- magnesium manganese oxide MgMnO₂ (space group No. 11), [100]–[010] shear strain: +1.5%: DFT (PBEsol) net magnetization 0.0 μB/atom
- Zr3Mo3Ge2Si (space group P-62m): HSE06 hybrid DFT atomic volume 17 Å³ per atom
- TiNb₃CN₃ (space group No. 156), +1.6% equibiaxial strain in (0001): PET-OMAD-S (machine-learned potential) atomic volume 11 Å³ per atom
- intermetallic Zn₂CoSn (space group No. 194): r2SCAN meta-GGA atomic volume 16 Å³ per atom
- intermetallic Nb₂Co₃Cu (space group No. 166): DFT (PBEsol) (remark: without LO-TO splitting) ω_max(Γ) 388 cm^-1
- magnesium cadmium zinc telluride MgCdZn₄Te₆ (space group No. 156): PBE0-1/3 calculated lowest direct band-gap energy E_dir 3.066 eV
- ZnInGeAs₃ (space group No. 8): MACE-MPA-0 (machine-learned potential) modulus of rigidity (Hill average) 22.31 GPa, VRH Young's modulus 59.07 GPa, Poisson's ratio (Voigt–Reuss–Hill average) 0.324, aggregate compressional wave velocity V_P 4.074 km/s, transverse wave speed c_T in a polycrystalline solid 2.079 km/s, θ_D from elastic constants 235.3 K
- magnesium iron hydride (space group No. 225), [110]–[001] shear strain: +2.25%: DFT (PBEsol) energy relative to the unstrained structure 0.717 meV/atom, shear stress τ 1.444 GPa
- intermetallic V₂Re₇ (space group No. 164), -2.4% (0001) biaxial strain, out-of-plane dimension fixed: r2SCAN meta-GGA mean density of states in a window of roughly ±0.2 eV centred on E_F 0.706 states/eV per atom, energy relative to the unstrained structure 44.73 meV/atom, mean in-plane normal stress in the tension-positive convention -22.00 GPa
- intermetallic TiCr₅Ga₂ (space group No. 115), under uniaxial strain of +3% in the [100] direction: optB88-vdW mean density of states in a window of roughly ±0.2 eV centred on E_F 0.813 states/eV per atom
- strontium titanium lead oxide SrTiPb₂O₆ (space group No. 216): r2SCAN meta-GGA m_e* 0.36 m_e
- titanium aluminum carbide Ti₃AlC (space group No. 221): DFT-LDA mean density of states in a window of roughly ±0.2 eV centred on E_F 0.571 states/eV per atom